Computed values

Task: estimate the r²SCAN result for SnAuAs (space group P3m1) (remark: doubtful).
Answer: mean Fermi speed 9.505 10⁵ m/s